First-principles data

| Compound | Symmetry | Theory | Heat of formation [eV/atom] |
|---|---|---|---|
| HfSnS4 | C2/m | PBE+D3(BJ) | -1.0 |
| In3Al4P3As4 | No. 160 | PET-OMAD-S+D3(BJ) (machine-learned potential) | -0.3 |
| ZrTi4Nb3N8 | R3m | DFT (LDA) | -1.9 |
| NiCo2Te4 | No. 227 | DFT (PBEsol) | -0.3 |
| Fe2PI | No. 166 | PET-OMat-S (machine-learned potential) | 0.0 |
| CaCu2Bi2 | No. 164 | DFT (PBEsol) | -0.1 |
| HfTiZr2O8 | No. 21 | AM05 | -3.5 |
| Sc3In2N5 | I4/mmm | PET-OMat-S+D3(BJ) (machine-learned potential) | -1.2 |